Computed values

Q: What does r2SCAN + SOC give for conduction electrons in monoclinic MgZn2TeO6 (C2/c)?
A: The thermoelectric power at 900 K and a carrier density of 1e+18 cm⁻³ is -492 μV K⁻¹, the thermoelectric power at 900 K and a carrier density of 1e+19 cm⁻³ is -297 μV K⁻¹ and the thermoelectric power at 900 K and a carrier density of 1e+20 cm⁻³ is -125 μV K⁻¹.

Q: What does r2SCAN+rVV10 give for rhombohedral K4HgSb2 (R-3m)?
A: The maximum phonon frequency is 203 cm⁻¹, the highest zone-centre LO frequency is 203 cm⁻¹, the ⟨ωph⟩ is 87 cm⁻¹, the equivalent Debye temperature for the first phonon frequency moment is 168 K, the maximum phonon gap width Δω_max is 32 cm⁻¹ and the phonon zero-point energy EZP is 16.2 meV per atom.

Q: What does DFT-r2SCAN give for hexagonal Pt3CrO8 (P6_3mc) (at 600 kelvin)?
A: The median mean free path of heat carriers is 65 nm, the median heat-carrier speed is 2.8 km s⁻¹ and the median lifetime of heat-carrying phonons is 20 ps.

Q: What does DFT-r2SCAN give for BaZnF5 (Immm) (remark: has imaginary modes; may be too low, without LO-TO splitting)?
A: The maximum phonon frequency is 573 cm⁻¹.

Task: estimate the DFT-r2SCAN result for orthorhombic Cu2HgSiS4 (Pmn2_1).
Answer: rms displacement u_rms of Si along [100] at T = 298 K 0.087 Å, Si rms displacement from equilibrium along b, ⟨u_b²⟩^(1/2), at 298 K 0.087 Å, root-mean-square displacement of silicon along the c axis at 298 K 0.084 Å, rms displacement u_rms of S along [100] at T = 298 K 0.098 Å, S rms displacement from equilibrium along b, ⟨u_b²⟩^(1/2), at 298 K 0.099 Å and root-mean-square displacement of sulfur along the c axis at 298 K 0.093 Å

Task: estimate the r2SCAN+U result for orthorhombic NiGa2O4 (Imma) (at 300 kelvin).
Answer: 50% thermal conductivity accumulation frequency at 100 nm grain size 115 cm⁻¹ and 90% thermal conductivity accumulation frequency at 100 nm grain size 270 cm⁻¹

Task: estimate the r2SCAN+rVV10 result for rhombohedral TlNdS2 (R-3m).
Answer: root-mean-square displacement of thallium along the c axis at 298 K 0.150 Å, root-mean-square displacement of thallium perpendicular to the c axis at 298 K 0.150 Å, root-mean-square displacement of neodymium along the c axis at 298 K 0.108 Å, root-mean-square displacement of neodymium perpendicular to the c axis at 298 K 0.084 Å, root-mean-square displacement of sulfur along the c axis at 298 K 0.102 Å and root-mean-square displacement of sulfur perpendicular to the c axis at 298 K 0.099 Å

Task: estimate the r2SCAN+U result for orthorhombic MnV2O5 (Cmcm) (at 300 kelvin).
Answer: single-grain lattice thermal conductivity κl (a axis, 100 nm grain) 6.1 W m-1 K-1, intragrain lattice thermal conductivity along b for a grain size of 100 nm 5.9 W m-1 K-1 and c-axis κph within one 100 nm crystallite 6.2 W m-1 K-1